[DFT (PBEsol)] CeSb in Fm-3m, (001) surface, 12.5 Å film: average nearest-neighbour interatomic distance = 3.096 angstrom, z_max − z_min of the slab's atomic positions = 9.605 angstrom, shortest interatomic distance = 3.062 angstrom
[DFT (PBEsol)] Pt₅Ni₄, slab cut parallel to the (001) plane, about 8 Å thick ({210} on the underlying cubic axes), with Cu for the outermost Ni: average nearest-neighbour interatomic distance = 2.552 angstrom, thickness d from the bottommost to the topmost atom = 6.441 angstrom, shortest interatomic distance between a substituted site and the remainder of the film = 2.536 angstrom
[DFT (r2SCAN)] orthorhombic La₂PdCu (010) in Amm2, no. 38, 7.9 Å film: average nearest-neighbour interatomic distance = 2.834 angstrom, z_max − z_min of the slab's atomic positions = 5.925 angstrom, shortest interatomic distance = 2.712 angstrom
[DFT (r2SCAN)] YInSe3 in P21/m, (100) surface, 13.9 Å film: average nearest-neighbour interatomic distance = 2.641 angstrom, z_max − z_min of the slab's atomic positions = 12.03 angstrom, shortest interatomic distance = 2.518 angstrom
[DFT (r2SCAN)] monoclinic Co₇Ga₃ (010) in C2/m, no. 12, 6.0 Å film: average nearest-neighbour interatomic distance = 2.412 angstrom, z_max − z_min of the slab's atomic positions = 4.332 angstrom, shortest interatomic distance = 2.351 angstrom
[DFT (r2SCAN)] monoclinic PbCdSn₂Te₄ (010) in C2/m, no. 12, 4.4 Å film: average nearest-neighbour interatomic distance = 2.918 angstrom, z_max − z_min of the slab's atomic positions = 3.009 angstrom, shortest interatomic distance = 2.864 angstrom
[DFT (r2SCAN)] Ga4N3As in Cm, (010) surface, 6.7 Å film: average nearest-neighbour interatomic distance = 1.947 angstrom, z_max − z_min of the slab's atomic positions = 6.731 angstrom, shortest interatomic distance = 1.838 angstrom
[DFT (r2SCAN)] rock salt ScAs (001) in Fm-3m, no. 225, 16.2 Å film: average nearest-neighbour interatomic distance = 2.707 angstrom, z_max − z_min of the slab's atomic positions = 13.86 angstrom, shortest interatomic distance = 2.645 angstrom
[DFT (r2SCAN)] tetragonal ordered Cd₀.₂₅Zn₀.₇₅O (100) in I-42m, no. 121, 7.0 Å film: average nearest-neighbour interatomic distance = 1.898 angstrom, z_max − z_min of the slab's atomic positions = 6.794 angstrom, shortest interatomic distance = 1.793 angstrom
[DFT (PBEsol)] rhombohedral Fe₂Sb₃ (10-11) in R-3c, no. 167, 5.2 Å film: average nearest-neighbour interatomic distance = 2.532 angstrom, z_max − z_min of the slab's atomic positions = 4.201 angstrom, shortest interatomic distance = 2.364 angstrom
[DFT (PBEsol)] monoclinic PbCuF₄ (010) in C2/m, no. 12, 11.5 Å film: average nearest-neighbour interatomic distance = 1.992 angstrom, z_max − z_min of the slab's atomic positions = 10.54 angstrom, shortest interatomic distance = 1.856 angstrom
[DFT (r2SCAN)] InGeTe2 in R-3m, (11-20) surface, 4.3 Å film: average nearest-neighbour interatomic distance = 2.790 angstrom, z_max − z_min of the slab's atomic positions = 2.523 angstrom, shortest interatomic distance = 2.725 angstrom
[DFT (r2SCAN)] CsGaBiH in P3m1 (remark: doubtful: two programs disagree under PBEsol): average nearest-neighbour interatomic distance = 2.225 angstrom, average Ga nearest-neighbor distance = 1.629 angstrom
[DFT (PBEsol)] Ta₂AuAl, slab cut parallel to the (110) plane, about 8 Å thick, with In for the outermost Al: average nearest-neighbour interatomic distance = 2.746 angstrom, thickness d from the bottommost to the topmost atom = 7.093 angstrom, shortest interatomic distance between a substituted site and the remainder of the film = 2.897 angstrom
[DFT (r2SCAN)] rhombohedral LaRh₂CoGa₄ (11-20) in R-3m, no. 166, 8.3 Å film: average nearest-neighbour interatomic distance = 2.531 angstrom, z_max − z_min of the slab's atomic positions = 6.517 angstrom, shortest interatomic distance = 2.354 angstrom
[DFT (PBEsol)] MgCdZn₃Te₅, slab cut parallel to the (010) plane, about 9 Å thick (on the ordered crystal's own axes), with O for the outermost Te: average nearest-neighbour interatomic distance = 2.185 angstrom, thickness d from the bottommost to the topmost atom = 6.290 angstrom, shortest interatomic distance between a substituted site and the remainder of the film = 1.794 angstrom
[DFT (r2SCAN)] monoclinic Mg₅HfAu₆ (100) in C2/m, no. 12, 20.9 Å film: average nearest-neighbour interatomic distance = 2.820 angstrom, z_max − z_min of the slab's atomic positions = 18.76 angstrom, shortest interatomic distance = 2.771 angstrom
[DFT (r2SCAN)] CaRu2CP in Cmcm, (100) surface, 3.8 Å film: average nearest-neighbour interatomic distance = 2.075 angstrom, z_max − z_min of the slab's atomic positions = 2.179 angstrom, shortest interatomic distance = 1.819 angstrom
[DFT (r2SCAN)] tetragonal Ca₄Mg (110) in P-42₁c, no. 114, 19.9 Å film: average nearest-neighbour interatomic distance = 3.409 angstrom, z_max − z_min of the slab's atomic positions = 18.35 angstrom, shortest interatomic distance = 3.342 angstrom
[DFT (PBEsol)] Li3As in P63/mmc, (0001) surface, 11.7 Å film: average nearest-neighbour interatomic distance = 2.524 angstrom, z_max − z_min of the slab's atomic positions = 10.14 angstrom, shortest interatomic distance = 2.496 angstrom
[DFT (PBEsol)] InVO₄, slab cut parallel to the (001) plane, about 7 Å thick, with S for the outermost O: average nearest-neighbour interatomic distance = 1.966 angstrom, thickness d from the bottommost to the topmost atom = 8.072 angstrom, shortest interatomic distance between a substituted site and the remainder of the film = 2.316 angstrom
[DFT (PBEsol)] EuZnSbF, (100) film, about 8 Å thick, with Bi for the outermost Sb: average nearest-neighbour interatomic distance = 2.528 angstrom, thickness d from the bottommost to the topmost atom = 7.325 angstrom, shortest interatomic distance between a substituted site and the remainder of the film = 2.652 angstrom
[hybrid DFT (HSE06)] monoclinic Ba₂Cu₂Cd₂S₅ (100) in C2/m, no. 12, 6.6 Å film: average nearest-neighbour interatomic distance = 2.518 angstrom, z_max − z_min of the slab's atomic positions = 4.099 angstrom, shortest interatomic distance = 2.305 angstrom
[hybrid DFT (HSE06)] Cs2TlAs in P21/m, (010) surface, 9.9 Å film: average nearest-neighbour interatomic distance = 3.165 angstrom, z_max − z_min of the slab's atomic positions = 8.353 angstrom, shortest interatomic distance = 2.728 angstrom
[DFT (r2SCAN)] tetragonal W₂Co (101) in I4/mcm, no. 140, 5.5 Å film: average nearest-neighbour interatomic distance = 2.431 angstrom, z_max − z_min of the slab's atomic positions = 3.956 angstrom, shortest interatomic distance = 2.355 angstrom
[DFT (PBEsol)] HfSi₂, slab cut parallel to the (0001) plane, about 11 Å thick, with Zr for the outermost Hf: average nearest-neighbour interatomic distance = 2.596 angstrom, thickness d from the bottommost to the topmost atom = 9.179 angstrom, shortest interatomic distance between a substituted site and the remainder of the film = 2.728 angstrom
[DFT (PBEsol)] tetragonal Au₂ZnAt₄ (101) in I-42m, no. 121, 5.7 Å film: average nearest-neighbour interatomic distance = 2.656 angstrom, z_max − z_min of the slab's atomic positions = 4.770 angstrom, shortest interatomic distance = 2.642 angstrom
[DFT (PBEsol)] Co2C in Pnnm, (001) surface, 5.7 Å film: average nearest-neighbour interatomic distance = 1.842 angstrom, z_max − z_min of the slab's atomic positions = 4.292 angstrom, shortest interatomic distance = 1.810 angstrom
[hybrid DFT (HSE06)] orthorhombic K₂LiInAs₂ (110) in Cmce, no. 64, 9.9 Å film: average nearest-neighbour interatomic distance = 2.842 angstrom, z_max − z_min of the slab's atomic positions = 8.379 angstrom, shortest interatomic distance = 2.501 angstrom
[DFT (r2SCAN)] LaScC in Pmmn, (010) surface, 4.6 Å film: average nearest-neighbour interatomic distance = 2.288 angstrom, z_max − z_min of the slab's atomic positions = 2.425 angstrom, shortest interatomic distance = 2.175 angstrom
[DFT (PBEsol)] rhombohedral Cr₂GaC (11-20) in R3m, no. 160, 5.6 Å film: average nearest-neighbour interatomic distance = 2.040 angstrom, z_max − z_min of the slab's atomic positions = 4.313 angstrom, shortest interatomic distance = 1.857 angstrom
[hybrid DFT (HSE06)] cubic HfS₂ (001) in Fd-3m, no. 227, 5.1 Å film: average nearest-neighbour interatomic distance = 2.422 angstrom, z_max − z_min of the slab's atomic positions = 2.895 angstrom, shortest interatomic distance = 2.416 angstrom